At the HSE06@PBE level, In3GaSe4 in Cm, #8 shows a calculated smallest direct gap of 0.900 eV.